| compound | space group | system | theory | calculated electronic band gap [eV] |
|---|---|---|---|---|
| SrLaZn2Si2 | P-3m1 | (0001) biaxial strain, ε = +0.75% | HSE06 hybrid DFT | 0.0 |